According to SevenNet-l3i5 (machine-learned potential), the (001) surface of Hf2Au in I4/mmm (5.8 Å film) has an E_surf of 1.93 J m-2.